Task: estimate the HSE06 hybrid DFT result for V(Pd)^{0} in CdPd3O4 [Pm-3n] (32-atom supercell, referenced to the pure elements) (remark: doubtful: it includes the strain energy of another functional's geometry).
Answer: formation energy E_f 2.09 eV

Q: What does DFT (PBEsol) give for the (100) surface of Ta2Si [Pnma] (slab thickness = 13.4 Å)?
A: The average DOS within approximately ±0.2 eV of the Fermi level is 0.598 states/eV per atom.

Task: estimate the r2SCAN meta-GGA result for the (010) surface of BiAlTe3 [P21/m] (16.6 Å film).
Answer: VBM depth below vacuum 5.36 eV

Task: estimate the HISS result for the (100) surface of YbMn2Ge2 [I4/mmm] (slab thickness = 7.8 Å) (remark: doubtful: it includes the strain energy of another functional's geometry).
Answer: surface energy σ 1.28 J/m^2

Task: estimate the DFT-LDA result for Hf substituting for Al (site 2 of 3) in FeAl6 [Cmcm] (1 in 24) (remark: doubtful: it includes the strain energy of another functional's geometry).
Answer: substitution energy E_sub -0.24 eV

Task: estimate the r2SCAN+rVV10 result for Sn substituting for Si (site 5 of 5) in HfCo2NiSi5 [P3m1] (1 in 20).
Answer: substitution energy E_sub 1.07 eV

Task: estimate the DFT (PBEsol) result for TbRh2Ge2 [I4/mmm].
Answer: enthalpy of formation -0.92 eV per atom

Task: estimate the r2SCAN meta-GGA result for Ge substituting for Al (next to 3 Mg and 6 Y) in MgYAl [P31m] (1 in 9).
Answer: cell length a 7.343 Å, unit-cell parameter c 4.526 Å, mean dopant–neighbour distance over the 9 closest atoms 3.025 Å and relative variation of the volume per atom -1.018 %